Simulation summary

Within HSE06, WTlOI₄ (space group C2/m, No. 12) is found to have a N(E) within ~0.4 eV of EF of 0.324 states/eV per atom.
Within PBEsol, HfPd2P2 (space group P-3m1) is found to have a N(E) within ~0.2 eV of EF of 0.610 states/eV per atom, a VRH shear modulus G of 56.85 GPa, an isotropic Young's modulus in the Voigt–Reuss–Hill (VRH) scheme of 153.1 GPa, a C11 of 234.9 GPa, a C12 of 119.1 GPa and a C13 of 143.3 GPa.
Bi₂Se₃ (space group P4̄2₁c, No. 114) was studied in r2SCAN (remark: doubtful), where its ε∞ (isotropic average) equals 11.60 and its isotropically averaged refractive index n(λ → ∞) equals 3.406. In experiments on Bi2Se3 (phase not stated), the electronic permittivity is 29 (in the basal plane, 15 K, infrared reflectance).
Hf2SnGeO8 (space group C222) was studied in PBEsol, where its theoretical band-gap energy equals 3.04 eV.
Within BLYP, FeAgNi (space group I4mm) is found to have a theoretical band-gap energy of 0.00 eV.
Within r2SCAN, W₃Mo₂C₅ (space group P6̄m2, No. 187) is found to have a V/N of 10.4 Å3/atom.
Within PET-OMat-S (machine-learned potential), Sr₂TeCl₂ (space group P3̄m1, No. 164) is found to have a lowest zone-center optical phonon frequency (negative if imaginary) of 75.57 cm⁻¹, a mean κ_lat (T = 300 K) of 1.780 W/mK, a phonon thermal conductivity perpendicular to the c-axis at 300 K of 1.793 W/mK, a c-axis lattice thermal conductivity at 300 K of 1.756 W/mK and a Tr(κL)/3 at 300 K with zero isotopic mass variance of 1.789 W/mK.
Within WC, La₂CuAuZn₄Sn₂ (space group Amm2, No. 38) is found to have a theoretical band-gap energy of 0.00 eV.